When CH3CH2CH2C* on Ir(211) is calculated with rev-vdW-DF2, the shortest interfacial C–Ir bond, adsorbate C to surface Ir is 2.02 Å and the longest C–C bond in the adsorbed species is 1.54 Å.